vdW-DF3-opt1 gives the neutral Cu vacancy (V_Cu) (16-fold site) in intermetallic Cu5Sn (F-43m) (24-atom cell, Cu-rich) (remark: doubtful: it includes the strain energy of another functional's geometry) a formation energy E_f of 0.46 eV. rMS-RPBEl predicts that the neutral Ba vacancy (V_Ba) in intermetallic BaSrPt (P3m1) (27-atom cell, from the pure elements) (remark: doubtful: it includes the strain energy of another functional's geometry) has a formation energy E_f of 2.43 eV. LDA gives a neutral Cu vacancy in Ta3Cu2 (I4/mmm) (25-atom cell, Cu-rich) (remark: doubtful: it includes the strain energy of another functional's geometry) a formation energy E_f of 2.04 eV. PET-OMat-S (machine-learned potential) gives the neutral I vacancy (V_I) (site 3 of 3) in ordered Rb0.8K0.2I (Immm) (30-atom cell, from the pure elements) a formation energy E_f of 3.26 eV. PET-OMat-S (machine-learned potential) gives the neutral Al vacancy (V_Al) in intermetallic Zr6RhAl2 (P-62m) (27-atom cell, from the pure elements) a formation energy E_f of 2.41 eV. r2SCAN gives the neutral As vacancy (V_As) (site 3 of 5) in ordered Ga0.125Al0.875As (Amm2) (64-atom cell, from the pure elements) a formation energy E_f of 4.71 eV. r2SCAN gives a neutral Sc antisite on the In site (Sc_In) (site 1 of 2) in ScInAlN3 (scandium indium aluminum nitride) (P3m1) (36-atom cell, from the pure elements) (remark: doubtful: it includes the strain energy of another functional's geometry) a formation energy E_f of -3.79 eV. PET-OMAD-S (machine-learned potential) predicts that the neutral Zr vacancy (V_Zr) (4-fold site) in intermetallic MgZr2Rh (P4mm) (32-atom cell, from the pure elements) has a formation energy E_f of 3.40 eV. PBEsol gives the neutral Sr self-interstitial (Sr_i) in intermetallic Sr2MgAu3Al4 (P-4m2) (30-atom cell, from the pure elements) a formation energy E_f of 2.72 eV. r2SCAN gives the neutral La self-interstitial (La_i) in La2PoH4 (R-3m) (49-atom cell, from the pure elements) a formation energy E_f of 4.09 eV. PBEsol gives the neutral Bi vacancy (V_Bi) in Ag3GaBi3S8 (silver gallium bismuth sulfide) (R-3m) (30-atom cell, from the pure elements) a formation energy E_f of 2.67 eV. PBEsol predicts that the neutral Se vacancy (V_Se) in LaYGeSe (R3m) (28-atom cell, from the pure elements) has a formation energy E_f of 4.50 eV.